[DFT (r2SCAN)] fluorite-type AuGa2, -1.5% (001) biaxial strain (remark: doubtful): energy relative to the unstrained structure = 2.076 meV per atom
[GFN1-xTB (tight binding)] InP, +1% uniaxial strain parallel to [111]: energy relative to the unstrained structure = 0.713 meV per atom, longitudinal stress in uniaxial tension (+) or compression (−) = 0.870 GPa
[PET-OMAD-S (machine-learned potential)] WC-type MoP, -1% uniaxial strain parallel to [11-20]: energy relative to the unstrained structure = 0.895 meV per atom, longitudinal stress in uniaxial tension (+) or compression (−) = -2.130 GPa
[PET-OMat-S (machine-learned potential)] gamma-TiCu, +3% biaxial strain in (001), no Poisson relaxation: energy relative to the unstrained structure = 20.53 meV per atom, mean in-plane stress σ∥ (positive = tensile) = 7.248 GPa
[GFN1-xTB (tight binding)] 6H-SiC (#186), +1.6% uniaxial strain parallel to [0001]: energy relative to the unstrained structure = 3.731 meV per atom, longitudinal stress in uniaxial tension (+) or compression (−) = 6.593 GPa
[DFT (PBEsol)] InAlPAs (#156), -1.2% (0001) biaxial strain: energy relative to the unstrained structure = 3.337 meV per atom, mean in-plane stress σ∥ (positive = tensile) = -1.862 GPa
[DFT (LDA)] wurtzite ZnS (#186), +1.5% (0001) biaxial strain: energy relative to the unstrained structure = 4.388 meV per atom, mean in-plane stress σ∥ (positive = tensile) = 2.452 GPa
[MACE-MPA-0 (machine-learned potential)] CsAu (#221), -3.6% [001] uniaxial strain, lateral dimensions fixed: energy relative to the unstrained structure = 3.414 meV per atom, longitudinal stress in uniaxial tension (+) or compression (−) = -0.739 GPa
[rev-vdW-DF2] GaAlO3 (#160), +1.5% biaxial strain in (0001), no Poisson relaxation: energy relative to the unstrained structure = 5.942 meV per atom, mean in-plane stress σ∥ (positive = tensile) = 6.391 GPa
[MACE-MPA-0+D3(BJ) (machine-learned potential)] antifluorite Na2S (Fm-3m), -2% biaxial strain in the (001) plane: energy relative to the unstrained structure = 4.022 meV per atom, mean in-plane stress σ∥ (positive = tensile) = -1.461 GPa
[PET-MAD-S 1.6 (machine-learned potential)] AlB2-type TaB2 (#191), -3% (11-20) biaxial strain: energy relative to the unstrained structure = 29.95 meV per atom, mean in-plane stress σ∥ (positive = tensile) = -18.24 GPa
[DFT (PBEsol)] Cs2PbCl6 (#225), +2.4% biaxial strain in (001), no Poisson relaxation: energy relative to the unstrained structure = 2.448 meV per atom, mean in-plane stress σ∥ (positive = tensile) = 0.495 GPa
[PET-MAD-S 1.6+D3(BJ) (machine-learned potential)] half-Heusler HfPtGe, +1.6% uniaxial strain parallel to [001]: energy relative to the unstrained structure = 1.565 meV per atom, longitudinal stress in uniaxial tension (+) or compression (−) = 1.630 GPa
[MACE-MPA-0 (machine-learned potential)] InB3N4 (#215), +1.5% (001) biaxial strain: energy relative to the unstrained structure = 4.495 meV per atom, mean in-plane stress σ∥ (positive = tensile) = 5.888 GPa
[DFT (PBEsol)] face-centered cubic Li, +3.6% (110) biaxial strain (remark: doubtful): energy relative to the unstrained structure = 3.310 meV per atom
[DFT (LDA)] zinc-blende BeSe (#216), -1.5% uniaxial strain parallel to [111]: energy relative to the unstrained structure = 2.094 meV per atom, longitudinal stress in uniaxial tension (+) or compression (−) = -2.525 GPa